Calculated properties

HSE06 predicts that KCl2 [C2/m] has a shortest distance between two atoms of 2.026 Å.